DFT results

IrLaMgGe$_2$ (I$\bar{4}$m2), (100) surface plane, 12.5 Å slab
functional: r2SCAN meta-GGA
density of states within about 0.2 eV of the Fermi level: 0.472 states/eV per atom

Al$_4$CoRu$_3$ (I4/mmm), (100) surface plane, 6.2 Å slab
functional: r2SCAN+rVV10
work function: 4.9 eV

AlV$_4$MgC$_2$ (P$\bar{6}$m2), (11$\bar{2}$0) surface plane, 7.3 Å slab
functional: DFT-LDA
remark: doubtful: it includes the strain energy of another functional's geometry
surface energy: 3.0 J/m²

Zn$_2$Hg$_3$MgTe$_6$ (P3m1), neutral Hg$_\text{i}$ defect, relative to the pure elements, supercell of 36 atoms
functional: r2SCAN meta-GGA
remark: doubtful: it includes the strain energy of another functional's geometry
defect formation energy: 1.7 eV

ordered Ta$_{0.75}$Nb$_{0.25}$Zn (I4mm)
functional: HSE06 hybrid DFT
bulk modulus: 123 GPa

Zr6N2O (Pnnm), neutral N vacancy, 36-atom cell, from the pure elements
functional: r2SCAN meta-GGA
defect formation energy: 3.8 eV

Au$_3$Mn (I4/mmm)
functional: r2SCAN meta-GGA
longitudinal speed of sound in a polycrystal: 3.353 km/s
transverse speed of sound in a polycrystal: 1.359 km/s
elastic Debye temperature: 178.4 K

Bi$_2$Sn$_4$Cu$_5$Au (P3m1), Sb$_\text{Bi}$ defect (next to 6 Cu), 1 of 6 replaced
functional: HSE06 hybrid DFT
density of states within about 0.4 eV of the Fermi level: 0.349 states/eV per atom

YRhCd4 (F-43m)
functional: PET-OMat-S (machine-learned potential)
energy of formation: -0.2 eV per atom

Cu$_3$Pt (I4/mmm), (100) surface plane, 3.7 Å slab
functional: r2SCAN+SOC
density of states within about 0.2 eV of the Fermi level: 0.511 states/eV per atom

Sr3Ag2Ga7 (C2/m), neutral Sr vacancy (20-fold site), 36-atom cell, from the pure elements
functional: AM05
remark: doubtful: it includes the strain energy of another functional's geometry
defect formation energy: 2.7 eV

ordered In$_{0.625}$Ga$_{0.375}$As (R3), Cd$_\text{Ga}$ defect, 1 of 6 replaced
functional: r2SCAN meta-GGA
lattice constant a: 10.31 Å
lattice constant c: 12.61 Å
mean distance from the doped site to its 4 nearest neighbours: 2.690 Å
change in volume per atom: 0.782 %

AgPt$_9$V$_2$ (P4/mmm), neutral Va$_\text{Pt}$ defect (site 3 of 4), relative to the pure elements, supercell of 24 atoms
functional: r2SCAN meta-GGA
defect formation energy: 1.8 eV

Zn$_5$MgS$_3$Se$_3$ (Cm), neutral Vac$_\text{Se}$ defect (site 1 of 3), supercell of 36 atoms
functional: r2SCAN0
calculated widest gap near the Fermi level: 3.929 eV
calculated gap between filled and empty levels: 3.929 eV

WC-type MoN (P$\bar{6}$m2), Zn$_\text{Mo}$ defect, dopant: Zn, 3.7%
functional: DFT-LDA
density of states within about 0.4 eV of the Fermi level: 0.522 states/eV per atom

CuAu$_2$Ag$_4$ (Immm)
functional: DFT (PBEsol)
transverse speed of sound in a polycrystal: 1.598 km/s
elastic Debye temperature: 213.1 K

Mg$_2$Ba$_2$As$_2$O (I4/mmm)
functional: DFT-LDA
calculated band gap: 0.2 eV

Lu$_6$TeO$_{12}$ (R$\bar{3}$)
functional: r2SCAN+D3(BJ)
energy of formation: -3.5 eV per atom

Sc7As2Te2 (Imm2), neutral Sc vacancy (5-fold site), 33-atom cell, from the pure elements
functional: r2SCAN+SOC
remark: doubtful: it includes the strain energy of another functional's geometry
defect formation energy: 1.4 eV

Au$_2$Ti (I4/mmm), Bi$_\text{Au}$ defect, 1 of 18 replaced
functional: DFT (PBEsol)
substitution energy: 2.5 eV

SnTiZr$_2$Te$_8$ (P2/m)
functional: HSE12s
density of states within about 0.4 eV of the Fermi level: 0.314 states/eV per atom

In4Ga3Sb7 (I-4m2), Ge substituting for Ga (site 2 of 2), 1 in 6
functional: r2SCAN meta-GGA
substitution energy: 1.1 eV

HfPo (P63/mmc), (11-20) surface, 9.3 Å film
functional: HSE06 hybrid DFT
calculated band gap: 0.0 eV

β1-Cu3Al (Fm-3m), Cd substituting for Al, 1 in 8
functional: DFT-LDA
density of states within about 0.4 eV of the Fermi level: 0.261 states/eV per atom